Calculations on LaGe in Cmcm with DFT-r2SCAN yield a direction-averaged coefficient of linear thermal expansion (CLTE) at 300 K of 13.9 ppm/K, a full-QHA average linear expansion coefficient α at 300 K of 18.6 ppm/K, an electronic thermal expansion coefficient αel of 0.1 ppm/K, a mean Gruneisen coefficient γ(300 K) of 1.72, a thermal pressure slope αV·KT at 300 K of 2.6 MPa/K and a volumetric expansion from zero-point vibrations relative to the static lattice of 0.34 % of volume.